According to r²SCAN, K6ZnS4 in P63mc has a r2SCAN band gap without spin-orbit coupling of 2.42 eV.

According to r²SCAN, magnesium hafnate in R3c has a r2SCAN band gap without spin-orbit coupling of 5.91 eV.

According to r²SCAN, Rb6Pd3Br4Cl8 in Amm2 has a r2SCAN band gap without spin-orbit coupling of 1.58 eV.

According to r²SCAN, Ag2Se2O7 in C2/m has a r2SCAN band gap without spin-orbit coupling of 0.72 eV.

According to r²SCAN, K3PO3S in R3c has a r2SCAN band gap without spin-orbit coupling of 4.36 eV.

According to r²SCAN, RaWN3 in C2/m has a r2SCAN band gap without spin-orbit coupling of 1.46 eV.

At the r²SCAN level, MgZn4O5 in P3m1 shows a r2SCAN band gap without spin-orbit coupling of 1.46 eV. Measurements on Zn0.8Mg0.2O (alloy, wurtzite, P63mc) find an optical gap of 3.75 eV (film, 300 K, nominal composition, Mg fraction 0.1725 by EDX, Tauc plot of absorption).

According to r²SCAN, C12H18Br2N2O2 in P-1 has a r2SCAN band gap without spin-orbit coupling of 1.93 eV.

According to r²SCAN, FrBiO2 in C2/c has a r2SCAN band gap without spin-orbit coupling of 2.79 eV.

At the r²SCAN level, Ag5Cl2F3 in C2/m shows a r2SCAN band gap without spin-orbit coupling of 0.64 eV.

At the r²SCAN level, KGaOS in Pmc21 shows a r2SCAN band gap without spin-orbit coupling of 2.98 eV.

According to r²SCAN, C14H11N5 in P-1 has a r2SCAN band gap without spin-orbit coupling of 3.03 eV.